First-principles data

dissociation of adsorbed SiHBr into adsorbed SiH and Br on W(110) by harmonic transition-state theory on rev-vdW-DF2 (remark: this method missed its lab check on barriers) → log10 of the forward rate constant in s⁻¹ (200 °C) 9.7, log10 of the forward rate constant in s⁻¹ (300 °C) 10.2, log10 of the forward rate constant in s⁻¹ (400 °C) 10.5, log10 of the backward rate constant in s⁻¹ (300 °C, per site at unit coverages) 1.7
elementary step Mo(CH3)* + * → Mo* + CH3* on Mo(110) by optB88-vdW//rev-vdW-DF2 (remark: the same calculation in rev-vdW-DF2 missed its lab check) → activation barrier from the adsorbed reactant 0.04 eV
Ir in Fm-3m, Sb on Ir's site at the 1/2⟨110⟩ 60° dislocation, Burgers vector 1/2⟨110⟩, line along ⟨110⟩, glide plane (111), one defect per 8.1 Å of line by DFT (PBEsol) → distance from Sb to its nearest atom (at the core) 2.65 Å, Löwdin charge of Sb (at the core) 0.11 e, distance of its best site from the core's centre 4.3 Å, excess Voronoi volume of its best site in the clean core 8.2 %
gas-phase reaction La(NHMe)3 → La(NHMe)2 + NHMe by a collision-limit estimate on ωB97M-V//PBE0-D3(BJ) (remark: not checked against measurements) → log10 of an upper bound on the high-pressure rate constant in s⁻¹ (200 °C) -20.8, log10 of an upper bound on the high-pressure rate constant in s⁻¹ (300 °C) -13.8, log10 of an upper bound on the high-pressure rate constant in s⁻¹ (400 °C) -8.9
appearance of I⁺ from gaseous GeCl3I under electron impact (co-products: GeCl3 + 2 e⁻) by B2GP-PLYP-D3(BJ)//ωB97X-D3(BJ) (remark: not checked against measurements) → thermochemical threshold energy at 0 K 12.83 eV
the gas-phase dissociative ionization e⁻ + GaBr3(OMe2) → GaBr2(OMe2) + Br⁺ + 2 e⁻ by ωB97M-V//ωB97X-D3(BJ) (remark: not checked against measurements) → thermochemical threshold energy at 0 K 15.40 eV
CH3C(CH2)N adsorbed on Co/Si-terminated CoSi(100) by r2SCAN+rVV10//rev-vdW-DF2 (remark: the same calculation in rev-vdW-DF2 missed its lab check; the energy of spin polarization is rev-vdW-DF2's; the slab's lower magnetic state isn't used) → formation energy (against CH4(g), NH3(g) and H2(g)) 2.86 eV
beta-gallium oxide, As(O), oxygen site having 4 gallium neighbours, mean distance 2.01 Å, excess of spin-up over spin-down worth 1 μB at charge +4 and 0 μB at charge +3 by DD-r2SCAN (remark: it has rearranged away from the named sites; one charge is never the lowest (negative U); an unsure charge correction; the host also self-traps holes; such values missed their lab check) → vertical emission energy if radiative (hole capture at charge +3) 0.81 eV, vertical photoionization energy (hole release from charge +4) 4.09 eV
the gas-phase dissociation InMe(SiH3) → In(SiH3) + CH3 by B2GP-PLYP-D3(BJ)//ωB97X-D3(BJ) (remark: not checked against measurements) → bond dissociation energy at 0 K 1.17 eV
the product complex of the gas-phase reaction Si(CH3)3(N(CH3)2) + B(OH)(OSiH3)2 → Si(CH3)3(OB(OSiH3)2) + HN(CH3)2, singlet; second reactant: a molecular model of boron's hydroxyl; surface modeled: silica by ωB97X-D3(BJ) → Si-N distance (bond that the reaction breaks) 3.92 Å, Si-N Mayer bond order (bond that the reaction breaks) 0.00, H-O distance (bond that the reaction breaks) 2.57 Å, H-O Mayer bond order (bond that the reaction breaks) 0.00, Si-O distance (bond that the reaction forms) 1.65 Å, Si-O Mayer bond order (bond that the reaction forms) 1.09
SiGe (F-43m) at 6.25% B occupancy of the Si site (1.5×10²¹ B atoms per cm³), ordered alloy, periodically repeated neutral dopants, lattice constants fixed at the undoped r2SCAN values by r2SCAN meta-GGA (remark: not checked against measurements) → change from spin-orbit coupling in the Fermi level's depth in the band (undoped host with as many holes in rigid bands) 0.056 eV
adsorbed SiH3SiH2SiH2 on the Si-terminated (011) facet of PtSi (axes chosen so that b < a < c) by optB88-vdW//rev-vdW-DF2 (remark: the same calculation in rev-vdW-DF2 missed its lab check) → formation energy (against SiH4(g) and H2(g)) -1.08 eV
bare a-InGaZnO4, Si atom (bonded to 3 Cl and Si) of intact adsorbed Si2Cl6, at a coverage of 0.86/nm² by HSE06 ΔSCF on r2SCAN+rVV10 geometries (remark: not checked against measurements; one small patch, and a learned potential made the glass; at best metastable, as a reacted form is lower) → core-level Si 2p3/2 binding-energy shift (relative to Si bonded to 3 Cl and Si in gaseous Si2Cl6) -0.83 eV
adsorbed SiFCH3 on the Si-terminated (011) surface of MnP-type RhSi (axis convention b < a < c) by rev-vdW-DF2 (remark: this method missed its lab check) → formation energy (against CH4(g), SiH4(g), HF(g) and H2(g)) -2.15 eV
gaseous WOCl4(C2H4), name: tetrachloro(ethylene)oxotungsten by PBE0-D3(BJ)//ωB97X-D3(BJ) (remark: not checked against measurements) → vertical ionization energy 10.39 eV, adiabatic ionization energy (the cation is rearranged) 9.20 eV, vertical electron affinity 3.20 eV, adiabatic electron affinity 3.45 eV, anion vertical detachment energy 3.66 eV
amorphous HfO2 with 6.7 OH per nm², reaction O-H* + Hf(NEtMe)4 → O-Hf(NEtMe)3* + HNEtMe (Hf(NEtMe)4 = tetrakis(ethylmethylamido)hafnium) at a full inhibitor layer of (dimethylamino)trimethylsilane (bound by SiMe3(NMe2) + H* → SiC3H9* + C2H7N; 2.5 per nm²), less one molecule per cell,, 1.19 nm² cell by r2SCAN+rVV10 (remark: one patch of a glass that a learned potential made) → reacting H-N distance at the transition state 1.45 Å, reacting Hf-O distance at the transition state (shorter of two) 2.16 Å, reacting Hf-O distance at the transition state (longer of two) 3.49 Å, reacting O-H distance at the transition state 1.15 Å, reacting Hf-N distance at the transition state 2.25 Å
titanium nitride in #225, Zn diffusion via vacancies, N-site species + V_N pair, chemical-potential range cut off by elemental precipitation or spontaneous vacancies, stability against other compounds not imposed by optB86b-vdW on r2SCAN geometries (remark: the same calculation in r2SCAN missed its lab check; diffusion in real samples may be far faster) → activation energy of diffusion with equilibrium vacancies (Ti-rich) 2.78 eV, activation energy of diffusion with equilibrium vacancies (N-rich) 5.30 eV
bare Ru(0001), reaction [C5H6O2]H* + Ti(NMe2)4 → [C5H6O2]Ti(NMe2)3* + HNMe2 (Ti(NMe2)4 = tetrakis(dimethylamido)titanium) at a full inhibitor layer of acetylacetone (enol) (bound by Hacac → C5H7O2* + ½ H2; 2.5 per nm²), 1.57 nm² cell, gas at 10 Pa by transition-state theory on rev-vdW-DF2//r2SCAN+rVV10 (remark: not checked against measurements; with estimated vibrations) → Arrhenius activation energy of the reaction from the adsorbed state (250 °C) 0.45 eV, log10 of the rate constant of the reaction from the adsorbed state in s⁻¹ (250 °C) 3.8, log10 of the reverse rate constant in s⁻¹ (250 °C) 8.0, log10 of the reaction probability per collision (250 °C) -8.6
gaseous ZrCp(NEtMe)3 by PBE0-D3(BJ) → dipole moment 0.32 D, HOMO energy -5.57 eV, theoretical HOMO-LUMO gap 5.25 eV, zero-point energy 1086.8 kJ/mol, standard entropy at 298 K 679 J/(mol K), harmonic wavenumber of the strongest infrared band 2971 cm-1
amorphous mixed oxide of indium, gallium and zinc in the atomic proportions 4:2:3, Ga atom (neighbours O at 1.78, 1.81, 1.86 and 1.91 Å; nearest metal Zn at 2.83 Å; 2.56 Å from the defect) at an O vacancy (charge +2; the missing O was bonded to 2 In and 2 Ga; nearest metals Ga at 2.3 Å, In at 2.3 Å, Ga at 2.6 Å, In at 2.6 Å and In at 3.4 Å) by HSE06 ΔSCF on r2SCAN geometries (remark: not checked against measurements; a learned potential made the glass; without the cell's charged background, about 0.2 eV higher per unit of positive charge) → core-level Ga 2p binding-energy shift (relative to its element's mean in the defect-free film) 0.43 eV
low-k organosilicate glass (SiCOH) with a 1:1 CH3:Si ratio (Si22C22O33H66 supercell), reaction Si-O + HBr → Si-Br + H-O of one molecule with one Si-O bond, at one 1.64 Å bond picked for a low transition state, with the attacked Si bonded to O at 1.62, O at 1.64, O at 1.65 and C at 1.84 Å, and the leaving O to 2 Si at an angle of 127° to the bond by rev-vdW-DF2 on r2SCAN+rVV10 geometries (remark: barely checked against measurements; the glass is a bond-switching model; probably about 0.2 eV too low, to judge by coupled cluster on molecules) → transition-state energy (relative to the free gas and the empty glass) 0.69 eV, activation barrier (from the molecule's lowest state beside the bond) 1.19 eV
NaCu4S4 in #164, DFT-r2SCAN optimised crystal structure by HSE06 + Boltzmann transport with a constant mean free path (remark: the same calculation in r2SCAN missed its lab check; so anisotropic that a polycrystal's value can lie far from the mean; numerically unsure, as it hardly conducts in one direction) → apparent carrier density from the size of the mean Hall coefficient at 295 K 0.714 ×10²² cm⁻³
SiOCH model surface of methylated a-SiO2 (2.8 Si-CH3/nm², 1.4 OH/nm²), TiCl4 adsorbed, A = 1.45 nm², P = 10 Pa by transition-state theory on rev-vdW-DF2//r2SCAN+rVV10 (remark: not checked against measurements; one patch of a glass that a learned potential made; the slab may have a lower form) → log10 of the equilibrium fractional coverage by the intact molecule, ignoring reactions (250 °C) -9.5
zinc oxide, Sr(Zn) by DD-RSH-CAM (remark: a charge may not be stable; the host's gap may be too wide) → transition level above valence band (+2/0) 0.16 eV, transition level below conduction band (+2/0) 3.78 eV
Al3Sc(111) slab with one N atom substituted at the Sc site 0.2 Å below its Al/Sc-terminated surface, relaxed N position: off-site by rev-vdW-DF2 (remark: this method missed its lab check on pure metals; run without spin, though it may be magnetic; metastable, as a structure with a displaced host atom lies lower) → substitution energy (N taken from gaseous NH3 minus 3/2 H2, Sc returned to solid Sc) 1.85 eV, segregation energy (from the like site 4.9 Å deep, negative if this site is favored) -0.38 eV
Mo(C6H6)2 on Si-terminated tetragonal MoSi2(112) by detailed balance with unit sticking on rev-vdW-DF2 (remark: this method missed its lab check on binding energies) → log10 of the desorption rate constant in s⁻¹ (200 °C) 6.6, log10 of the desorption rate constant in s⁻¹ (300 °C) 8.4, log10 of the desorption rate constant in s⁻¹ (400 °C) 9.5
initially clean RuAl(110) after adsorption of 4.0 O atoms per nm², 1.00 nm^2 surface supercell by r2SCAN+rVV10 (remark: r2SCAN+rVV10's magnetism here may be an artefact; this coverage is unstable against its neighbours, or a lower structure was missed) → number of broken back bonds in the cell 0.0
solid Cu3(C5H7N2)3 (C5H7N2 has SMILES Cc1cc(C)[n-]n1), molecular solid, P-1, 2 f.u. per primitive cell by rev-vdW-DF2 → mean Cu-N bond length 1.850 Å, shortest intermolecular C-H contact 2.63 Å, shortest intermolecular N-H contact 2.58 Å, shortest intermolecular H-H contact 2.19 Å, shortest intermolecular Cu-Cu contact 2.75 Å
substitutional N at the O site in a-InGaZnO with In:Ga:Zn = 2:1:2, charge +1, as N bonded to an O, with O bonded to Ga at 1.84 Å, Zn at 2.03 Å, and N bonded to Zn at 1.89 Å, In at 2.23 Å, In at 2.23 Å by r2SCAN meta-GGA (remark: a learned potential made the glass) → O-N bond length 1.527 Å, highest harmonic wavenumber of the defect's atoms, with the host held 771 cm-1, Bader charge of that O -0.91 e, Bader charge of that N -0.86 e
bare Co(0001), ordered monolayer of the amine C8H19N (R-NH2 → RNH2*, R = octyl), 5.44 molecules per nm², 2 per cell by rev-vdW-DF2 (remark: not checked against measurements; uncertain by about 0.2 μB) → change in the ferromagnetic slab's spin moment on coating -0.2 μB per molecule
aluminum nitride in #186, ordered alloy with Sc on 1 of 8 Al sites, wurtzite-type, uncharged Al7ScN8 cell in space group P3m1, under pure shear stress along [-12-10] on (10-10), remaining stresses relaxed by r2SCAN meta-GGA → strain energy (at 21% shear strain) 129.3 meV/atom, strain energy (at 24.5% shear strain) 162.2 meV/atom
silicon, V(Si)-Al(Si) pair, charge -1, spin 1, about D3d symmetry, nucleus: Al with 6 Si at 2.74 to 2.76 Å, part of the defect, 2.74 Å from the atom with the most spin by HSE06 hybrid DFT (remark: the ground state is unsure) → quadrupole coupling eQVzz/h of ²⁷Al 1.90 MHz, field-gradient asymmetry η 0.00, net spin on the atom (in its Voronoi cell) 0.026 electrons, net s spin on the atom (in its PAW sphere) -0.017 electrons, net p spin on the atom (in its PAW sphere) -0.021 electrons, net d spin on the atom (in its PAW sphere) 0.023 electrons